Simulation summary

Task: estimate the HSE06 result for an N vacancy near the interface of SiO2 on Si3N4 (model 2) (1.2 Å into the amorphous Si3N4 from interface 2, at a site bonded to 3 Si) (remark: one site in one model; a metastable level; this method missed its lab check).
Answer: thermodynamic charge-state transition energy (0/-1) measured from the valence band top of amorphous Si<sub>3</sub>N<sub>4</sub> 1.37 eV, trap depth below the conduction band of amorphous Si<sub>3</sub>N<sub>4</sub>, 0/-1 transition 3.07 eV, thermodynamic charge-state transition energy (0/-1) measured from the valence band top of amorphous SiO<sub>2</sub> 3.99 eV and trap depth below the conduction band of amorphous SiO<sub>2</sub>, 0/-1 transition 3.48 eV

Q: What does r²SCAN + one-dimensional multiphonon theory with HSE06 coupling give for interstitial N in monoclinic ZrO2 (P21/c) (net spin 1 μB at charge 0 and 0 μB at charge -1, in a metastable form at charge 0) (remark: one charge is never the lowest (negative U); depends on where the coupling is taken; such values missed their lab check badly, and real capture can be far faster)?
A: The direct non-radiative multiphonon capture cross-section for electrons at 300 K, defect initially in charge state 0 is 2e-19 cm².

Q: What does PBEsol ΔSCF on r²SCAN+rVV10 geometries give for a surface Al atom (bonded to 3 N, and to S of the adsorbate; 1.8 Å below the adsorbate-free surface's top heavy atom) beside intact adsorbed EtSH on AlN(0001), with three F for every four top Al atoms (coverage 1.00 per nm²) (remark: its lab check passed, but had no case like this; the slab has an unscreened polarization field; the slab's own field lowers the top's lines by roughly 0.55 eV against the substrate's; a bond of the surface opens)?
A: The Al 2p3/2 BE shift from the substrate signal is 0.03 eV.

Task: estimate the r2SCAN result for the complex formed by C substituting for O and P substituting for Si (C<sub>O</sub>–P<sub>Si</sub>) in α-quartz SiO<sub>2</sub> (P3<sub>2</sub>21) (net magnetization 2 μB (q = +1), 1 μB (q = 0)) (remark: this method missed its lab check).
Answer: (1+/0) CTL above the VBM 2.37 eV and (1+/0) CTL below the CBM 4.24 eV

Task: estimate the PBE0-D3(BJ)/SMD//B3LYP-D4 with no outer waters result for the reaction [Zr(OH)<sub>2</sub>(H<sub>2</sub>O)<sub>6</sub>]²⁺ + C<sub>3</sub>H<sub>4</sub>O<sub>4</sub> ⇌ [Zr(C<sub>3</sub>H<sub>3</sub>O<sub>4</sub>)(OH)(H<sub>2</sub>O)<sub>4</sub>]²⁺ + 3 H<sub>2</sub>O in aqueous solution (ligand, in any protonation state: malonate) (remark: not checked against measurements, and ωB97M-V/SMD's mean absolute error on binding constants is 9.3 log units).
Answer: log K at 25 °C 6.7

Task: estimate the r²SCAN+rVV10 result for the etch step (*Si)3SiI + HI(g) → (*Si)2SiI2 + *SiH (HI breaking the Si-Si back bond) on Si(111) surface with each topmost Si atom bonded to one H atom (computational cell spanning 1.15 nm² in the surface plane) (remark: not checked against measurements).
Answer: ΔE<sub>ads</sub> prior to reaction (< 0 when bound) -0.20 eV and reaction energy ΔE<sub>r</sub> (product relative to isolated reactants) 0.76 eV

Q: What does HSE06 give for an interstitial Fe atom (Fe<sub>i</sub>) in YAG (Al<sub>5</sub>Y<sub>3</sub>O<sub>12</sub>) (remark: a lower state may be missing; this method missed its lab check)?
A: The lowest stable charge state is -1 e.

Q: What does optB88-vdW//rev-vdW-DF2 give for CH<sub>2</sub>CCHC bound to the Si-terminated (210) face of HfSi (unit cell with b < c < a) (remark: the same calculation in rev-vdW-DF2 missed its lab check)?
A: The E<sub>f</sub> (vs. CH<sub>4</sub>(g), H<sub>2</sub>(g)) is 4.20 eV.

Task: estimate the r²SCAN+rVV10 result for polar orthorhombic (Pca21) ZrO2 with Tm on 6.25% of the cation sites and compensating vacancies on 1.56% of the O sites (stress-free, one quasi-random Zr30Tm2O63 cell, uniform polarization reversal with oxygen crossing the cation planes, through Pbcm) (remark: not checked against measurements).
Answer: switching barrier E<sub>b</sub> 134.1 meV per formula unit, ΔE between final and initial polarization states, E<sub>final</sub> − E<sub>initial</sub>, with dopants kept on their original sites 2.1 meV per formula unit and c-axis spontaneous polarization, half the polarization change on switching 66.5 μC/cm²

Task: estimate the r2SCAN result for an In atom (bonded to 5 O; 2.66 Å from the defect) at an O vacancy (charge +2; the missing O was bonded to 4 In; nearest metals In at 2.0 Å, In at 2.6 Å, In at 2.6 Å, In at 2.7 Å and In at 3.6 Å) in amorphous In-Ga-Zn-O (In:Ga:Zn = 4:1:1) (remark: not checked against measurements; a learned potential made the glass; includes a lasting rearrangement of the glass; without the cell's charged background, about 0.2 eV higher per unit of positive charge; with the core hole its sign may differ).
Answer: initial-state In 1s core-level binding energy shift relative to the In average in the defect-free film 0.37 eV and change in the atom's initial-state In 1s binding energy on introducing the defect 0.17 eV

Task: estimate the r²SCAN ΔSCF on HSE06 geometries result for an O atom (bonded to 4 Hf at 2.05 to 2.80 Å; 3.6 Å from the defect's centre; 3.4 Å into the amorphous HfO2 from the interface) at an O vacancy with added 2 F (charge 0; 0.2 Å into the amorphous HfO2 from the interface) in a stack of a-HfO<sub>2</sub>/a-InGa<sub>3</sub>Zn<sub>2</sub>O<sub>8</sub> stack (remark: atoms' shifts narrowly missed their lab check; one small model of the interface; includes a wider rearrangement of the stack; a lower structure may be missing).
Answer: core-level shift (CLS) of O 1s from its mean binding energy inside the pristine (defect-free) amorphous HfO<sub>2</sub> -0.40 eV

Q: What does HSE06 ΔSCF on r²SCAN+rVV10 geometries give for a surface Hf atom (bonded to 6 O, and to C of the adsorbate; 1.6 Å below the adsorbate-free surface's top heavy atom) beside the adsorbed product of the step O-H* + AlMe3 → O-AlMe2* + CH4 on (-111)-oriented monoclinic HfO<sub>2</sub> after surface hydroxylation (2.3 × 10¹⁴ terminal and 2.3 × 10¹⁴ bridging OH groups/cm²) (0.76 nm⁻² coverage) (remark: its lab check passed, but had no case like this; the product may have lower forms; less sure for a transition metal in a compound)?
A: The Hf 4f7/2 BE shift from the substrate signal is 0.26 eV.

Q: What does r²SCAN with HSE06 band edges give for Bi substituting for Si (Bi<sub>Si</sub>) in zircon (ZrSiO<sub>4</sub>) (atoms exchanged with reservoirs of the pure elements) (remark: not converged with the cell's size; not checked against measurements)?
A: The formation energy with the Fermi level at midgap is 9.53 eV and the stable charge state q at midgap E<sub>F</sub> is -1 e.

Q: What does r2SCAN give for C on As's site next to a vacancy of B in cubic BAs (F-43m) (charge -1, C3v symmetry, local vibrational mode: the 5th highest of 5, 2-fold degenerate, in a phonon gap) (remark: the ground state's spin is unsure; another spin is lower in r2SCAN)?
A: The fraction of the mode's kinetic energy localized on the defect's C atom is 0.32, the mode KE fraction on one B at 1.63 Å from defect C (max. of 3 values) is 0.18, the mode KE fraction on one B at 1.63 Å from defect C (2nd highest of 3 values) is 0.17 and the kinetic energy fraction of the mode localised on the 3rd largest contributor of the 3 B neighbours at 1.63 Å from the defect C is 0.16.

Q: What does r²SCAN+rVV10 give for the band of the skeletal bend at O bonded to Al, C and Ru (mixed with the skeletal bend at Al bonded to C, O and three Ru; rock of CH3 bonded to C; the lower in wavenumber of 2 such; one mode per cell) at the reacting site after the step AlMe2(OiPr) → AlMe(OiPr)* + Me* on Ru(0001) (clean) (cell covering 1.0 square nanometres) (remark: the product may have lower forms)?
A: The proportion of the band due to the named motion is 31 %.

Task: estimate the r²SCAN+rVV10//rev-vdW-DF2 result for the reaction iPr-amd* → CH3CH(CH2)NC(CH3)NCH(CH3)CH3* + H* on Ni/Si-terminated NiSi(010) (axes b < a < c) (iPr-amd: N,N'-diisopropylacetamidinate) (remark: the same calculation in rev-vdW-DF2 missed its lab check).
Answer: E<sub>TS</sub> − E<sub>IS</sub>, with the adsorbed reactant as initial state 1.00 eV